Within PBEsol, the H_i^{0} defect in ordered In0.5Ga0.5P0.75As0.25 in R3m, rhombohedral (cell size N_atoms = 48) (remark: doubtful) is found to have a total magnetization of the cell of 0.500 μ_B and a largest local spin magnetic moment μ_spin of 0.030 μ_B.

The B_C defect in SrCO3 in Ama2, orthorhombic (substitution level 1/6) was studied in PBEsol, where its total magnetization of the cell equals 1 μ_B and its largest local spin magnetic moment μ_spin equals 0.216 μ_B.

Within r2SCAN+rVV10, the N_i^{0} defect in ZnGa2SnN4 in Pmm2, orthorhombic (cell size N_atoms = 32) is found to have a total magnetization of the cell of 1.031 μ_B and a largest local spin magnetic moment μ_spin of 0.237 μ_B.

Within r2SCAN+rVV10, La substituting for Ba in Ba2ZnReO6 in Fm-3m (1 in 8) is found to have a total magnetization of the cell of 5 μ_B and a largest local spin magnetic moment μ_spin of 0.682 μ_B.